Calculated properties

Task: estimate the r2SCAN+rVV10 result for the Mo monomer on Al(111) with a quarter of the first-layer atoms replaced by Zn (remark: a lower site may have been missed; the adatom is metastable, as it's lower once it enters or rearranges the surface; the adatom is partly embedded, or the surface buckles under it; functionals disagree on its spin; the added element's arrangement is assumed).
Answer: closest Zn separation at the energetically most favourable adsorption site 2.47 Å, z_ad − z_top(clean) at the lowest-energy site 1.01 Å and absolute Hirshfeld spin moment of the adatom at its most stable site 1.45 μ_B

Q: What does r2SCAN+rVV10 give for one triplet O2 molecule in borosilicate glass with a 4:15 molar ratio of boron to silicon (model composition Si30B8O72) (at one cell's bottleneck, in a ring of 6 Si, 2 B and 8 O atoms, centred 2.21 Å from the nearest atom of the undisturbed glass, closest contact O to O 2.47 Å) (remark: the glass is a bond-switching model; the search can miss sites where the gas takes an electron or reacts)?
A: The hop distance over the barrier is 7.1 Å, the net displacement of the most displaced host atom in the barrier-crossing event is 0.4 Å, the diffusion barrier of that individual hop from its less stable site, with coarser settings is 0.35 eV and the single-hop migration barrier from the deeper site (coarser settings) is 0.71 eV.

Q: What does r²SCAN give for Al on Si's site next to interstitial O in 4H-SiC in P63mc (4H polytype, charge +1, Cs symmetry, atom: the defect's Al, with 1 O and 3 C as neighbours)?
A: The largest principal self-force constant with all other atoms frozen is 24.2 eV/Å², the on-site IFC (intermediate axis, other atoms fixed) is 20.2 eV/Å² and the smallest eigenvalue of the on-site force-constant matrix with all other atoms held fixed is 13.5 eV/Å².

Task: estimate the r2SCAN molecular dynamics result for one impact of a neutral 25 eV Ar atom on amorphous InGaZnO4 with no surface termination (normal incidence, aimed at a point 0.1 Å from the middle of the widest gap between the top atoms, trajectory passing 1.13 Å from O 1.8 Å below the top and 1.83 Å from Zn 2.4 Å below the top, slab at 0 K, depth measured down from the host's highest atom, negative above it) (remark: the total energy wasn't well conserved; one trajectory, not a mean; a learned potential made the glass).
Answer: ΔE_pot(t = 43.9 fs) 7.47 eV, ΔE_pot(t = 53 fs) 8.82 eV, ΔE_pot(t = 74.9 fs) 13.78 eV, ΔE_pot(t = 110.2 fs) 12.55 eV, ΔE_pot(t = 193.8 fs) 12.54 eV and ΔE_pot(t = 298 fs) 11.40 eV

Task: estimate the HSE06 on r2SCAN geometries result for an O atom (bonded to 3 Ga; 2.54 Å from the defect) at an O vacancy holding two H (charge +2; as one H on metal and a hydroxyl; the missing O was bonded to 3 Ga; nearest metals Ga at 1.9 Å, Ga at 2.2 Å, Ga at 2.3 Å, In at 3.5 Å and Ga at 3.7 Å) in amorphous oxide of In and Ga in the atomic ratio 1:5 (remark: such values missed their lab check; a learned potential made the glass).
Answer: nuclear quadrupole coupling constant C_Q of ¹⁷O 6.36 MHz

Task: estimate the r2SCAN+rVV10 result for the antipolar Pbca phase of ZrO2 with Ga substituted on 12.5% of the cation sites and 3.12% of the O sites vacant for charge compensation (epitaxially strained to the (001) plane of the polar phase at +2% biaxial strain, in its own lowest-energy orientation, single Zr28Ga4O62 SQS) (remark: not checked against measurements).
Answer: smallest pseudocubic lattice constant 4.917 Å, intermediate pseudo-cubic cell parameter 5.144 Å and maximum pseudocubic lattice parameter 5.367 Å

Q: What does r²SCAN give for an In atom dissolved interstitially in amorphous Ru50Ti50 (relaxed from the largest voids, site-averaged) (remark: a learned potential made the glass)?
A: The In Bader charge in the transition state for the lowest-barrier migration hop is -0.20 e, the Bader volume of In at the transition state of the easiest hop is 19.2 Å^3, the magnetic moment of In at the saddle point of the lowest-barrier hop is 0 μ_B and the d_min(In–X), X = any atom, at the lowest-energy-barrier saddle point is 2.60 Å.

Task: estimate the HSE06 ΔSCF result for an In atom (bonded to 5 O at 2.08 to 2.26 Å; 5.6 Å from the defect's centre; 1.1 Å into the amorphous InGaZnO4 from the interface) at an O vacancy with added H (charge +3; 0.4 Å into the amorphous InGaZnO4 from the interface) in a stack of a-Al2O3 on a-InGaZnO4 (remark: atoms' shifts narrowly missed their lab check; one small model of the interface; includes a wider rearrangement of the stack; an unsure alignment; atoms move off their sites; the passivant doesn't stay bonded at the defect).
Answer: In 3d core-level shift relative to the same atom in the defect-free structure 0.82 eV